Crystal	Space group	System	Functional	Remark	Result
ZrV3Ru4	Im-3m	-	PBEsol	-	average volume per atom 14 A^3/atom
orthorhombic MgAlInSe4	Imma, #74	-	AK13	-	CBM effective mass 0.45 m0
cubic TaV4W	F-43m, #216	-	HSE03	-	average volume per atom 14 A^3/atom
rhombohedral Pt3Se8	R-3, #148	-	M11-L	-	electronic density of states near the Fermi level (within about 0.4 eV) 0.482 states/eV per atom
tetragonal ordered Mg0.2Cd0.8S	I-4, #82	-	r²SCAN+D4	doubtful: it includes the strain energy of another functional's geometry	heat of formation -1.0 eV atom⁻¹
tetragonal ordered Ba0.25Sr0.75TiO3	P4/mmm, #123	-	MACE-MPA-0 (machine-learned potential)	-	heat of formation -3.3 eV atom⁻¹
cubic V3Fe	Pm-3n, #223	(001) in-plane biaxial strain of -1.5%	HSE06	-	calculated bandgap 0.0 eV
orthorhombic CaMgPd2O6	Amm2, #38	-	PBEsol+DMFT	-	max. long-lived d moment (PM state) 0.015 μB; max. instantaneous d moment 1.107 μB
monoclinic PdNiTe4	P2/m, #10	sheared by +4.5% between the [001] and [010] axes	r²SCAN+D3(BJ)	-	average distance from each atom to its closest neighbor 2.603 Å; shortest Pd–X distance (X in the first shell) 2.673 Å; longest Pd–neighbour distance in the first coordination sphere 2.710 Å
orthorhombic BaLaPd6Au4	Immm, #71	-	HISS	-	electronic density of states near the Fermi level (within about 0.4 eV) 0.212 states/eV per atom
tetragonal Fe2CoPt2Ni	P4mm, #99	-	HSE06	doubtful: the cell isn't fully relaxed	electronic density of states near the Fermi level (within about 0.2 eV) 0.353 states/eV per atom; spin polarization around the Fermi energy -41.83 %; maximum local spin moment 3.511 μB
tetragonal ordered Mg0.5Cd0.25Zn0.25S	P-4m2, #115	-	r²SCAN+D4	doubtful	direction-averaged hole mass m_h (harmonic mean) 0.591 m0
tetragonal Ba3Mg2Zn	P4/mmm, #123	-	HSE06	-	average volume per atom 40 A^3/atom
Mn2CoSn	F-43m	+2.4% uniaxial strain along [111], other dimensions held	revTPSS	-	electronic density of states near the Fermi level (within about 0.2 eV) 0.950 states/eV per atom; average v_F 2.644 10⁵ m/s; spin polarization around the Fermi energy -54.36 %; maximum local spin moment 3.496 μB
tetragonal Cu2ZnBr4	P-42m, #111	at 3 GPa	GFN1-xTB (tight binding)	-	calculated bandgap 2.8 eV
tetragonal BeZnTe2	P-4m2, #115	+0.75% uniaxial deformation along [001]	DSH	-	calculated smallest direct gap 3.006 eV
monoclinic BaSr2CdTe4	P2/m, #10	-	MACE-MPA-0 (machine-learned potential)	-	K_0 33 GPa
hexagonal ordered CaZnSi0.5Ge0.5	P-6m2, #187	-	PET-OMAD-S (machine-learned potential)	-	polycrystalline shear modulus in the Voigt-Reuss-Hill approximation 42.86 GPa; VRH Young's modulus 101.7 GPa; single-crystal elastic constant C11 155.2 GPa; single-crystal elastic constant C12 29.52 GPa; single-crystal elastic constant C13 30.17 GPa; single-crystal elastic constant C33 54.57 GPa
orthorhombic PbSiO4	C2221, #20	-	r²SCAN50+SOC	-	calculated bandgap 6.1 eV
hexagonal Sr2NiCuSb2	P-6m2, #187	(0001) in-plane biaxial strain of +2.4%	r2SCAN	without LO-TO splitting	highest optical phonon frequency at Γ 176 cm^-1
rhombohedral NbAl2C2	R-3m, #166	-	HSE06	-	K_0 182 GPa
Sb2CrO2Te3	I4/mmm	-	HSE06	-	heat of formation -0.4 eV atom⁻¹
cubic LiYC	F-43m, #216	-	r2SCAN	-	calculated bandgap 1.1 eV
hexagonal LuInGa	P-6m2, #187	-	HSE06	-	electronic density of states near the Fermi level (within about 0.2 eV) 0.344 states/eV per atom; average v_F 6.798 10⁵ m/s; polycrystalline shear modulus in the Voigt-Reuss-Hill approximation 31.08 GPa; VRH Young's modulus 80.97 GPa; Hill-averaged Poisson ratio 0.302; isotropic aggregate V_P 3.477 km/s
orthorhombic ZrSi2C3	Imm2, #44	-	mBJ	-	calculated bandgap 1.2 eV
orthorhombic CoNiAgCu	Pmm2, #25	-	PET-OMat-S (machine-learned potential)	without LO-TO splitting	highest optical phonon frequency at Γ 254 cm^-1
cubic NiSiGe	F-43m, #216	-	LAK	-	average volume per atom 15 A^3/atom
trigonal AuAgCl6	P312, #149	-	LDA	-	K_0 47 GPa
hexagonal Ti2GeN	P63/mmc, #194	-	r²SCAN+rVV10	-	electronic density of states near the Fermi level (within about 0.2 eV) 0.488 states/eV per atom
rhombohedral Cd2Mg5S7	R3m, #160	-	PBEsol	-	density 2.922 g/cm^3; average distance from each atom to its closest neighbor 2.456 Å; lattice parameter a 4.035 Å; lattice parameter c 69.00 Å; ⟨d_NN⟩ (S site, 4-fold coordination) 2.469 Å
tetragonal ordered TiSi0.25Ge0.75Te	I-42m, #121	-	PBEsol	-	heat of formation -0.7 eV atom⁻¹
BaAs2Bi	C2/m	-	CAM-B3LYP	-	average volume per atom 33 A^3/atom